B_Si in TiSi2(111) (C54 phase, Si termination, depth 0.6 Å), crystal axes a, b, c in order of increasing length by BEEF-vdW on rescaled rev-vdW-DF2 geometries (remark: the same calculation in rev-vdW-DF2 missed its lab check on pure metals; the clean surface is partly reconstructed) -> ΔE for host + BH3(g) → host with B in place of one Si + 3/2 H2(g) + Si(s) -0.09 eV, E_seg (vs. equivalent site 4.4 Å deep, negative when this site is preferred) -0.60 eV
substitutional Cu atom in the top layer of Mo(100) by BEEF-vdW on rescaled rev-vdW-DF2 geometries (remark: the same calculation in rev-vdW-DF2 missed its lab check on pure metals; run without spin, though it may be magnetic) -> E_sub (Cu replacing Mo, solid Cu and Mo as references) -0.62 eV, E_seg (vs. equivalent site 4.6 Å deep, negative when this site is preferred) -1.92 eV
substitutional Ge at the Ni site 2.1 Å below the Al/Ni-terminated NiAl(110) surface by r2SCAN+rVV10 on rescaled rev-vdW-DF2 geometries (remark: the same calculation in rev-vdW-DF2 missed its lab check on pure metals; metastable, as a structure with a displaced host atom lies lower) -> energy to replace one nickel atom with germanium, using solid germanium and ferromagnetic solid nickel as reservoirs 1.98 eV, E_seg (vs. equivalent site 4.2 Å deep, negative when this site is preferred) -0.60 eV
Cu in place of one Nb atom 1.2 Å below the Si-terminated NbSi2(10-12) surface by rev-vdW-DF2 (remark: this method missed its lab check on pure metals) -> E_sub (Cu replacing Nb, solid Cu and Nb as references) 1.71 eV, E_seg (vs. equivalent site 4.1 Å deep, negative when this site is preferred) -1.61 eV
amorphous W4N with one W atom replaced by Rh, average over sites by PBEsol on r2SCAN geometries (remark: not checked against measurements; a learned potential made the glass) -> E_sub (vs. bulk Rh and bulk W) -0.29 eV
Co in place of one Ru atom 4.2 Å below the Ru(0001) surface by rev-vdW-DF2 (remark: this method missed its lab check on pure metals; a lower magnetic state may have been missed) -> ΔE_subst with ferromagnetic Co(s) as source and Ru(s) as sink 0.36 eV
single Ge-for-Mo substitution 4.6 Å deep in the Mo/Si-terminated (110) slab of tetragonal MoSi2 by RPBE on rescaled rev-vdW-DF2 geometries (remark: the same calculation in rev-vdW-DF2 missed its lab check on pure metals) -> E_sub (Ge replacing Mo, solid Ge and Mo as references) 4.90 eV
As in place of one Ir atom 2.2 Å below the stepped Ir(211) surface by r2SCAN+rVV10 on rescaled rev-vdW-DF2 geometries (remark: the same calculation in rev-vdW-DF2 missed its lab check on pure metals) -> ΔE for host + AsH3(g) → host with As in place of one Ir + 3/2 H2(g) + Ir(s) 0.49 eV, E_seg (vs. equivalent site 4.6 Å deep, negative when this site is preferred) -0.52 eV
Ir on Zr's site in amorphous Ru50Zr50, mean over sites by PBEsol on r2SCAN geometries (remark: not checked against measurements; a learned potential made the glass; only 1 site gave a value) -> E_sub (vs. bulk Ir and bulk Zr) 1.21 eV
N in place of one W atom 1.2 Å below the Si-terminated tetragonal WSi2(112) surface, N relaxes off the site by BEEF-vdW on rescaled rev-vdW-DF2 geometries (remark: the same calculation in rev-vdW-DF2 missed its lab check on pure metals) -> ΔE for host + NH3(g) → host with N in place of one W + 3/2 H2(g) + W(s) 2.49 eV, E_seg (vs. equivalent site 5.1 Å deep, negative when this site is preferred) -2.25 eV
B substituting for one Si atom at a depth of 4.6 Å in Si-terminated NiSi2(111) by r2SCAN+rVV10 on rescaled rev-vdW-DF2 geometries (remark: the same calculation in rev-vdW-DF2 missed its lab check on pure metals) -> ΔE for host + BH3(g) → host with B in place of one Si + 3/2 H2(g) + Si(s) 0.46 eV
Ag substituting for one Si atom at a depth of 3.1 Å in Si-terminated PtSi(011), axis convention b < a < c by r2SCAN+rVV10 on rescaled rev-vdW-DF2 geometries (remark: the same calculation in rev-vdW-DF2 missed its lab check on pure metals) -> E_sub (Ag replacing Si, solid Ag and Si as references) 1.35 eV, E_seg (vs. equivalent site 5.1 Å deep, negative when this site is preferred) 0.15 eV
W in place of one Si atom in the top plane of the Ru/Si-terminated CsCl-type RuSi(110) surface by r2SCAN+rVV10 on rescaled rev-vdW-DF2 geometries (remark: the same calculation in rev-vdW-DF2 missed its lab check on pure metals) -> E_sub (W replacing Si, solid W and Si as references) 2.20 eV, E_seg (vs. equivalent site 4.2 Å deep, negative when this site is preferred) -0.05 eV
Nb in place of one Al atom in the top plane of the Al-terminated RuAl(100) surface by r2SCAN+rVV10 on rescaled rev-vdW-DF2 geometries (remark: the same calculation in rev-vdW-DF2 missed its lab check on pure metals; run without spin, though it may be magnetic) -> E_sub (Nb replacing Al, solid Nb and Al as references) 1.03 eV, E_seg (vs. equivalent site 5.8 Å deep, negative when this site is preferred) 1.30 eV
substitutional Sb at the Si site 0.3 Å below the Ni/Si-terminated NiSi(111) surface, axis convention b < a < c by r2SCAN+rVV10 on rescaled rev-vdW-DF2 geometries (remark: the same calculation in rev-vdW-DF2 missed its lab check on pure metals) -> ΔE for host + SbH3(g) → host with Sb in place of one Si + 3/2 H2(g) + Si(s) -1.77 eV, E_seg (vs. equivalent site 4.9 Å deep, negative when this site is preferred) -1.93 eV
substitutional O at the Rh site 2.3 Å below the Al/Rh-terminated RhAl(110) surface, off-site relaxation of O by BEEF-vdW on rescaled rev-vdW-DF2 geometries (remark: the same calculation in rev-vdW-DF2 missed its lab check on pure metals; metastable, as the impurity lies over 1 eV lower away from the site) -> incorporation energy of O in place of Rh (vs. gaseous H2O less H2 for O, crystalline Rh for the removed atom) 2.53 eV
Cu substituting for one Si atom at a depth of 2.7 Å in Si-terminated IrSi(011), axis convention b < a < c by BEEF-vdW on rescaled rev-vdW-DF2 geometries (remark: the same calculation in rev-vdW-DF2 missed its lab check on pure metals) -> E_sub (Cu replacing Si, solid Cu and Si as references) 2.63 eV, E_seg (vs. equivalent site 4.5 Å deep, negative when this site is preferred) 0.12 eV
amorphous Ti42Si8N50 with one Ti atom replaced by Si, average over sites by RPBE on r2SCAN geometries (remark: not checked against measurements; a learned potential made the glass) -> E_sub (vs. bulk Si and bulk Ti) 1.87 eV
N in place of one Pt atom 4.6 Å below the Pt(111) surface, N relaxes off the site by BEEF-vdW on rescaled rev-vdW-DF2 geometries (remark: the same calculation in rev-vdW-DF2 missed its lab check on pure metals) -> ΔE for host + NH3(g) → host with N in place of one Pt + 3/2 H2(g) + Pt(s) 3.29 eV
Sn in place of one Co atom 3.8 Å below the Co/Si-terminated CoSi2(110) surface by RPBE on rescaled rev-vdW-DF2 geometries (remark: the same calculation in rev-vdW-DF2 missed its lab check on pure metals) -> substitution energy (Sn taken from solid α-Sn, Co returned to ferromagnetic solid Co) 3.78 eV
Mg in place of one Ir atom 2.3 Å below the Al/Ir-terminated IrAl(110) surface by rev-vdW-DF2 (remark: this method missed its lab check on pure metals) -> E_sub (Mg replacing Ir, solid Mg and Ir as references) 1.17 eV, E_seg (vs. equivalent site 4.4 Å deep, negative when this site is preferred) -0.68 eV
substitutional Zn at the Si site 0.4 Å below the Sc-terminated ScSi(010) surface, axes c < a < b by rev-vdW-DF2 (remark: this method missed its lab check on pure metals) -> E_sub (Zn replacing Si, solid Zn and Si as references) 0.77 eV
substitutional Ga atom in the top layer of Cu(110) by rev-vdW-DF2 (remark: this method missed its lab check on pure metals) -> ΔE for host + GaH3(g) → host with Ga in place of one Cu + 3/2 H2(g) + Cu(s) -2.32 eV, E_seg (vs. equivalent site 3.7 Å deep, negative when this site is preferred) -0.48 eV
Br in place of one Si atom in the top plane of the Co/Si-terminated CoSi(100) surface, Br relaxes off the site by RPBE on rescaled rev-vdW-DF2 geometries (remark: the same calculation in rev-vdW-DF2 missed its lab check on pure metals; the clean slab may be magnetic) -> incorporation energy of Br in place of Si (Br supplied by gaseous HBr minus ½ H2, displaced atom going to crystalline Si) 0.52 eV